V₃NbO₈ [No. 8]; r²SCAN+U; 44 component of the elastic stiffness tensor in Voigt notation: 50.6 GPa; 55 component of the elastic stiffness tensor in Voigt notation: 47.3 GPa; 66 component of the elastic stiffness tensor in Voigt notation: 39.1 GPa; 15 component of the elastic stiffness tensor in Voigt notation: -1.3 GPa; 25 component of the elastic stiffness tensor in Voigt notation: -3.8 GPa; 35 component of the elastic stiffness tensor in Voigt notation: 5.0 GPa
Co₂Ca₃O₆ [No. 15]; r²SCAN+U; 11 component of the elastic stiffness tensor in Voigt notation: 209 GPa; 12 component of the elastic stiffness tensor in Voigt notation: 73.9 GPa; 13 component of the elastic stiffness tensor in Voigt notation: 90.2 GPa; 22 component of the elastic stiffness tensor in Voigt notation: 216 GPa; 23 component of the elastic stiffness tensor in Voigt notation: 53.9 GPa; 33 component of the elastic stiffness tensor in Voigt notation: 266 GPa
In₂NiGeO₆ [No. 146]; r²SCAN+U; 11 component of the elastic stiffness tensor in Voigt notation: 335 GPa; 12 component of the elastic stiffness tensor in Voigt notation: 160 GPa; 13 component of the elastic stiffness tensor in Voigt notation: 107 GPa; 33 component of the elastic stiffness tensor in Voigt notation: 234 GPa; 44 component of the elastic stiffness tensor in Voigt notation: 77.3 GPa; 14 component of the elastic stiffness tensor in Voigt notation: 9.5 GPa
MnInF5 [C2/c]; r²SCAN+U (remark: elastically unstable); 11 component of the elastic stiffness tensor in Voigt notation: 133 GPa; 12 component of the elastic stiffness tensor in Voigt notation: 13.0 GPa; 13 component of the elastic stiffness tensor in Voigt notation: 52.4 GPa; 22 component of the elastic stiffness tensor in Voigt notation: 126 GPa; 23 component of the elastic stiffness tensor in Voigt notation: 45.9 GPa; 33 component of the elastic stiffness tensor in Voigt notation: 105 GPa
SnNi₂Ho₆ [No. 71]; DFT-r2SCAN; 11 component of the elastic stiffness tensor in Voigt notation: 99.6 GPa; 12 component of the elastic stiffness tensor in Voigt notation: 36.9 GPa; 13 component of the elastic stiffness tensor in Voigt notation: 53.1 GPa; 22 component of the elastic stiffness tensor in Voigt notation: 97.1 GPa; 23 component of the elastic stiffness tensor in Voigt notation: 43.9 GPa; 33 component of the elastic stiffness tensor in Voigt notation: 99.5 GPa
Al₃AuNiCoZr₃ [No. 174]; DFT-r2SCAN; 11 component of the elastic stiffness tensor in Voigt notation: 237 GPa; 12 component of the elastic stiffness tensor in Voigt notation: 71.1 GPa; 13 component of the elastic stiffness tensor in Voigt notation: 115 GPa; 33 component of the elastic stiffness tensor in Voigt notation: 195 GPa; 44 component of the elastic stiffness tensor in Voigt notation: 101 GPa
Pt₃Pd₄Ti [No. 71]; DFT-r2SCAN; 11 component of the elastic stiffness tensor in Voigt notation: 288 GPa; 12 component of the elastic stiffness tensor in Voigt notation: 178 GPa; 13 component of the elastic stiffness tensor in Voigt notation: 181 GPa; 22 component of the elastic stiffness tensor in Voigt notation: 289 GPa; 23 component of the elastic stiffness tensor in Voigt notation: 176 GPa; 33 component of the elastic stiffness tensor in Voigt notation: 287 GPa
Sc₃Te₄ [No. 12]; r²SCAN+rVV10; 44 component of the elastic stiffness tensor in Voigt notation: 33.1 GPa; 55 component of the elastic stiffness tensor in Voigt notation: 33.1 GPa; 66 component of the elastic stiffness tensor in Voigt notation: 31.0 GPa; 15 component of the elastic stiffness tensor in Voigt notation: -5.6 GPa; 25 component of the elastic stiffness tensor in Voigt notation: 5.3 GPa; 35 component of the elastic stiffness tensor in Voigt notation: 10.0 GPa
CdAg₂SiSe₂S₂ [No. 42]; DFT-r2SCAN; 11 component of the elastic stiffness tensor in Voigt notation: 81.3 GPa; 12 component of the elastic stiffness tensor in Voigt notation: 39.3 GPa; 13 component of the elastic stiffness tensor in Voigt notation: 48.8 GPa; 22 component of the elastic stiffness tensor in Voigt notation: 91.8 GPa; 23 component of the elastic stiffness tensor in Voigt notation: 51.8 GPa; 33 component of the elastic stiffness tensor in Voigt notation: 73.5 GPa
CrInTeO₆ [No. 163]; r²SCAN+U; 11 component of the elastic stiffness tensor in Voigt notation: 337 GPa; 12 component of the elastic stiffness tensor in Voigt notation: 139 GPa; 13 component of the elastic stiffness tensor in Voigt notation: 115 GPa; 33 component of the elastic stiffness tensor in Voigt notation: 217 GPa; 44 component of the elastic stiffness tensor in Voigt notation: 85.1 GPa; 15 component of the elastic stiffness tensor in Voigt notation: 1.1 GPa
AgZn2InTe4 [I-42m]; r²SCAN+rVV10; 11 component of the elastic stiffness tensor in Voigt notation: 63.4 GPa; 12 component of the elastic stiffness tensor in Voigt notation: 40.2 GPa; 13 component of the elastic stiffness tensor in Voigt notation: 41.0 GPa; 33 component of the elastic stiffness tensor in Voigt notation: 64.6 GPa; 44 component of the elastic stiffness tensor in Voigt notation: 25.2 GPa; 66 component of the elastic stiffness tensor in Voigt notation: 25.3 GPa
PdCa₂O₄ [No. 55]; DFT-r2SCAN; 44 component of the elastic stiffness tensor in Voigt notation: 64.4 GPa; 55 component of the elastic stiffness tensor in Voigt notation: 68.9 GPa; 66 component of the elastic stiffness tensor in Voigt notation: 63.5 GPa
AgCu₇ [No. 225]; DFT-r2SCAN; 11 component of the elastic stiffness tensor in Voigt notation: 178 GPa; 12 component of the elastic stiffness tensor in Voigt notation: 139 GPa; 44 component of the elastic stiffness tensor in Voigt notation: 77.5 GPa
ordered Sn₀.₅Ge₀.₅ [No. 216]; DFT-r2SCAN; 11 component of the elastic stiffness tensor in Voigt notation: 88.9 GPa; 12 component of the elastic stiffness tensor in Voigt notation: 37.4 GPa; 44 component of the elastic stiffness tensor in Voigt notation: 45.7 GPa
CrAg₃O₆ [No. 36]; DFT-r2SCAN; 11 component of the elastic stiffness tensor in Voigt notation: 102 GPa; 12 component of the elastic stiffness tensor in Voigt notation: 46.7 GPa; 13 component of the elastic stiffness tensor in Voigt notation: 35.0 GPa; 22 component of the elastic stiffness tensor in Voigt notation: 61.4 GPa; 23 component of the elastic stiffness tensor in Voigt notation: 27.4 GPa; 33 component of the elastic stiffness tensor in Voigt notation: 94.7 GPa
Ag₂NaAsS₄ [No. 121]; DFT-r2SCAN; 11 component of the elastic stiffness tensor in Voigt notation: 58.0 GPa; 12 component of the elastic stiffness tensor in Voigt notation: 39.3 GPa; 13 component of the elastic stiffness tensor in Voigt notation: 39.2 GPa; 33 component of the elastic stiffness tensor in Voigt notation: 41.7 GPa; 44 component of the elastic stiffness tensor in Voigt notation: 16.3 GPa; 66 component of the elastic stiffness tensor in Voigt notation: 11.6 GPa
ZnNi4O8 [R-3m]; r²SCAN+U; 11 component of the elastic stiffness tensor in Voigt notation: 319 GPa; 12 component of the elastic stiffness tensor in Voigt notation: 95.2 GPa; 13 component of the elastic stiffness tensor in Voigt notation: 58.9 GPa; 33 component of the elastic stiffness tensor in Voigt notation: 155 GPa; 44 component of the elastic stiffness tensor in Voigt notation: 33.9 GPa; 14 component of the elastic stiffness tensor in Voigt notation: -2.7 GPa
CoMoB [No. 62]; DFT-r2SCAN; 11 component of the elastic stiffness tensor in Voigt notation: 555 GPa; 12 component of the elastic stiffness tensor in Voigt notation: 252 GPa; 13 component of the elastic stiffness tensor in Voigt notation: 174 GPa; 22 component of the elastic stiffness tensor in Voigt notation: 513 GPa; 23 component of the elastic stiffness tensor in Voigt notation: 222 GPa; 33 component of the elastic stiffness tensor in Voigt notation: 592 GPa
RuNb₂Te₄ [No. 12]; DFT-r2SCAN; 46 component of the elastic stiffness tensor in Voigt notation: 20.7 GPa
bloedite-type Na₂Fe(SO₄)₂·4H₂O; r²SCAN+U; 46 component of the elastic stiffness tensor in Voigt notation: -1.5 GPa
Heusler alloy TiRu₂Ge; DFT-r2SCAN; 11 component of the elastic stiffness tensor in Voigt notation: 443 GPa; 12 component of the elastic stiffness tensor in Voigt notation: 153 GPa; 44 component of the elastic stiffness tensor in Voigt notation: 126 GPa
Ga₂Ca₄N [No. 141]; DFT-r2SCAN; 11 component of the elastic stiffness tensor in Voigt notation: 102 GPa; 12 component of the elastic stiffness tensor in Voigt notation: 28.8 GPa; 13 component of the elastic stiffness tensor in Voigt notation: 27.9 GPa; 33 component of the elastic stiffness tensor in Voigt notation: 75.8 GPa; 44 component of the elastic stiffness tensor in Voigt notation: 35.7 GPa; 66 component of the elastic stiffness tensor in Voigt notation: 42.8 GPa
IrLuK₂O₆ [No. 225]; DFT-r2SCAN; 11 component of the elastic stiffness tensor in Voigt notation: 299 GPa; 12 component of the elastic stiffness tensor in Voigt notation: 55.6 GPa; 44 component of the elastic stiffness tensor in Voigt notation: 61.2 GPa
Cr₃V₃B₄ [No. 38]; DFT-r2SCAN; 44 component of the elastic stiffness tensor in Voigt notation: 239 GPa; 55 component of the elastic stiffness tensor in Voigt notation: 225 GPa; 66 component of the elastic stiffness tensor in Voigt notation: 223 GPa